With HSE06, we obtain for a substitutional Ba impurity at the Al site in Al7BN8 (Cm) (an ordered alloy, on the 4b site with 4 N neighbours at a mean 1.90 Å) a distance from the Ba atom to its nearest neighbour, N (charge +3) of 2.41 Å, a displacement of the Ba atom from the lattice site (charge +3) of 0.83 Å, a distance from the Ba atom to its nearest neighbour, N (charge +2) of 2.41 Å, a displacement of the Ba atom from the lattice site (charge +2) of 0.81 Å, a distance from the Ba atom to its nearest neighbour, N (charge 0) of 2.33 Å and a displacement of the Ba atom from the lattice site (charge 0) of 0.26 Å.